Task: estimate the DD-r²SCAN result for Si on Ga's site next to a vacancy of As in zinc-blende GaAs (F-43m) (net spin 0 μB at charge +2 and 1 μB at charge +1, in a metastable form at charge +2) (remark: one charge is never the lowest (negative U); the pair isn't bound at some charges; one vibration describes it poorly; such barriers missed their lab check, and real ones can be far lower).
Answer: classical barrier for hole capture at charge state +1 (configuration-coordinate diagram) 0.05 eV

Q: What does r2SCAN meta-GGA give for a fluorine substitutional on oxygen (F<sub>O</sub>) in ferroelectric orthorhombic HfO<sub>2</sub> (O site with 3 Hf ligands, mean bond length 2.10 Å, net spin moment 0 μB when the charge is +1 and 1 μB when it is 0) (remark: one charge is never the lowest (negative U); from an extrapolated curve; such barriers missed their lab check, and real ones can be far lower)?
A: The classical thermal barrier for electron capture from the 1D configuration-coordinate model, starting charge state +1 is 0.12 eV and the Marcus barrier for conduction-band electron capture by the +1 charge state is 0.16 eV.

Q: What does r2SCAN meta-GGA give for a ruthenium substitutional on zirconium (Ru<sub>Zr</sub>) in monoclinic O<sub>2</sub>Zr (spin magnetic moments of 1 and 0 μB in charge states -1 and -2, respectively) (remark: such barriers missed their lab check, and real ones can be far lower)?
A: The classical thermal barrier for electron capture from the 1D configuration-coordinate model, starting charge state -1 is 0.00 eV and the Marcus barrier for conduction-band electron capture by the -1 charge state is 0.00 eV.

Task: estimate the HISS result for a tantalum substitutional on silicon (Ta<sub>Si</sub>) in zincblende GeSi (F-43m) (alloy with ordered site occupancy, spin-only moment 0 μ_B at charge state +1, 1 μ_B at charge state 0, higher-energy metastable configuration at charge state +1) (remark: such barriers missed their lab check, and real ones can be far lower).
Answer: classical barrier for hole capture at charge state 0 (configuration-coordinate diagram) 0.15 eV and Marcus-theory energy barrier to hole capture, initial charge 0 0.15 eV

Q: What does r2SCAN meta-GGA give for a silver substitutional on silicon (Ag<sub>Si</sub>) in β-N<sub>4</sub>Si<sub>3</sub> (P6<sub>3</sub>/m) (spin magnetic moments of 3 and 2 μB in charge states 0 and -1, respectively) (remark: from an extrapolated curve; such barriers missed their lab check, and real ones can be far lower)?
A: The classical barrier for hole capture at charge state -1 (configuration-coordinate diagram) is 0.01 eV and the Marcus-theory energy barrier to hole capture, initial charge -1 is 0.00 eV.

Task: estimate the HSE06 hybrid DFT result for a missing silicon atom neighboring a fluorine substitutional on carbon (v<sub>Si</sub>–F<sub>C</sub>) in 4H-CSi (P6<sub>3</sub>mc) (on the hexagonal site of Si and the quasi-cubic site of C, magnetic moment 1 μB at charge -2 and 0 μB at charge -3, metastable configuration at charge -3) (remark: the carrier changes its orbital on the way; such barriers missed their lab check, and real ones can be far lower).
Answer: classical thermal barrier for electron capture from the 1D configuration-coordinate model, starting charge state -2 0.01 eV and Marcus barrier for conduction-band electron capture by the -2 charge state 0.01 eV

Q: What does HSE06 hybrid DFT give for a niobium substitutional on silicon (Nb<sub>Si</sub>) in α-quartz O<sub>2</sub>Si (spin magnetic moments of 2 and 1 μB in charge states -1 and -2, respectively) (remark: a lower electronic state was found; one vibration describes it poorly; such barriers missed their lab check, and real ones can be far lower)?
A: The classical thermal barrier for electron capture from the 1D configuration-coordinate model, starting charge state -1 is 2.20 eV.

Task: estimate the HISS result for an oxygen divacancy (v<sub>O</sub>–v<sub>O</sub>) in β-Ga<sub>2</sub>O<sub>3</sub> (C2/m) (on O bonded to 3 Ga at 1.91 Å on average and O bonded to 3 Ga at 1.87 Å on average, magnetization 1 μB per cell at charge +1 and 0 μB per cell at charge 0, not the lowest-energy form at charge 0) (remark: one charge is never the lowest (negative U); one vibration describes it poorly; such barriers missed their lab check, and real ones can be far lower).
Answer: classical thermal barrier for electron capture from the 1D configuration-coordinate model, starting charge state +1 0.00 eV and Marcus barrier for conduction-band electron capture by the +1 charge state 0.00 eV

Task: estimate the HSE06 hybrid DFT result for interstitial Rh in wurtzite GaN (P63mc) (net spin 1 μB at charge 0 and 0 μB at charge -1, in a metastable form at charge 0) (remark: such barriers missed their lab check, and real ones can be far lower).
Answer: classical thermal barrier for electron capture from the 1D configuration-coordinate model, starting charge state 0 0.01 eV, Marcus barrier for conduction-band electron capture by the 0 charge state 0.01 eV and Marcus-theory energy barrier to hole capture, initial charge -1 1.73 eV

Task: estimate the HISS result for a missing oxygen atom neighboring a silicon substitutional on gallium (v<sub>O</sub>–Si<sub>Ga</sub>) in GaInO<sub>4</sub>Zn (P2/m) (ordered cation arrangement, O site bonded to 1 Ga and 3 In at 2.15 Å on average, net magnetization 0 μB (q = +3), 1 μB (q = +2)) (remark: one charge is never the lowest (negative U); the pair isn't bound at some charges; from an extrapolated curve; such barriers missed their lab check, and real ones can be far lower).
Answer: classical thermal barrier for electron capture from the 1D configuration-coordinate model, starting charge state +3 0.06 eV, Marcus barrier for conduction-band electron capture by the +3 charge state 0.07 eV and Marcus-theory energy barrier to hole capture, initial charge +2 1.43 eV

Task: estimate the HSE06 hybrid DFT result for a bismuth substitutional on indium (Bi<sub>In</sub>) in bixbyite In<sub>2</sub>O<sub>3</sub> (In site with 6 O ligands, mean bond length 2.19 Å, net spin moment 1 μB when the charge is +1 and 0 μB when it is 0) (remark: from an extrapolated curve; such barriers missed their lab check, and real ones can be far lower).
Answer: classical thermal barrier for electron capture from the 1D configuration-coordinate model, starting charge state +1 0.01 eV

Q: What does r2SCAN meta-GGA give for a hydrogen interstitial defect neighboring carbon on a lattice site (H<sub>i</sub>–C<sub>Si</sub>) in c-Si (spin magnetic moments of 0 and 1 μB in charge states +1 and 0, respectively) (remark: one charge would lose its carrier to a band; such barriers missed their lab check, and real ones can be far lower)?
A: The classical barrier for hole capture at charge state 0 (configuration-coordinate diagram) is 0.03 eV and the Marcus-theory energy barrier to hole capture, initial charge 0 is 0.03 eV.

Task: estimate the DD-r²SCAN result for Sb on Ge's site next to a vacancy of Ge in diamond-cubic Ge (Fd-3m) (net spin 1 μB at charge -2 and 0 μB at charge -3) (remark: less sure for a partly filled level; depends on the cell's size; such barriers missed their lab check, and real ones can be far lower).
Answer: classical thermal barrier for electron capture from the 1D configuration-coordinate model, starting charge state -2 0.06 eV, Marcus barrier for conduction-band electron capture by the -2 charge state 0.08 eV and Marcus-theory energy barrier to hole capture, initial charge -3 1.46 eV